trigonal InGeGaTe3 (P3m1); DFT (PBEsol) (remark: without LO-TO splitting); highest Γ-point phonon frequency: 140 cm-1
tetragonal WPd5Cu4 (P4/mmm); EAM (force field) (remark: doubtful: it relaxed to a cell whose proportions differ from the given one's by over 8%; without LO-TO splitting); highest Γ-point phonon frequency: 235 cm-1